Simulation summary

crystal	system	method	remark	core-level N 1s binding energy (from the Fermi level, calibrated to one measured line) [eV]	core-level N 1s binding-energy shift (relative to the substrate's own line) [eV]
fully oxygen-covered TiN(111), with the O adatoms extending the N sublattice and a third of them carrying H	N atom (in C8H27HfN4; bonded to H, 2 C and Hf; donating an H bond to O; one of 3 alike) of reacted Hf(NMe2)4 (turned into C8H27HfN4 (with H3 from the slab, on O)), adsorbed at a surface density of 0.62 × 10¹⁴ per cm²	PBEsol ΔSCF on r2SCAN+rVV10 geometries	its lab check passed, but had no case like this; an idealized termination; other products may be lower; the hole is probably overscreened in this small cell	400.95	3.51